Computed values

Compound & Space group & System & Functional & Result \\
\hline
Na2RuCl6 & R-3 & constrained to the Na2RuBr6 lattice & rVV10 & mean distance to the nearest neighbour 2.499 Å; mean distance from the Cl site to its first shell of neighbours 2.385 Å \\
KNaTiF6 & P312 & +1% biaxial strain in the (10-10) plane & r²SCAN & static dielectric constant 5.5 \\
La2AgNiSb2 & P-6m2 & - & GGA-PBEsol & volume 24.6 Å³/atom \\
ZrTe2S6 & C2/m & - & HSE06+D3(BJ) & lowest optical phonon at the zone centre (negative if imaginary) -91.63 cm⁻¹ \\